Calculated properties

Q: What does hybrid DFT (HSE06) give for a (100) film of Ti2Nb3Ru5 (about 13 Å thick ({211} on the underlying cubic axes))?
A: The calculated electronic band gap is 0.0 eV.